Computed values

HfMo2TiO8 (P2/m); GGA-PBEsol; reflectivity R(λ = 589 nm): 10.28 %; refractive index at 589 nm: 1.934; k at 589 nm: 0.121; refractive index at 193 nm: 2.260; k at 193 nm: 0.927
Cd2IrO4 (P2/m), with the lattice vectors of Mn2IrO4; HSE; magnetization M: 0.14 μ_B/atom
Ru4FeAl3 (P4/mmm), -2.25% [001] uniaxial strain; r2SCAN+SOC; density of states N(E) averaged over approximately E_F ± 0.4 eV: 0.618 states/eV per atom; largest atomic spin magnetic moment: 2.763 μ_B; maximum magnitude of the site-projected orbital moment: 0.054 μ_B
Cr2ZrTi2CO4 (Imm2); GGA-PBEsol (remark: doubtful); formation energy per atom: -1.75 eV/atom